Computed values

InPO4 (I41/amd), neutral P vacancy, 36-atom cell; DFT-HSE06 (remark: doubtful); computed widest band gap in the vicinity of the Fermi level 2.124 eV; vs expt.: undoped InPO4 (Cmcm): band gap 3.8 eV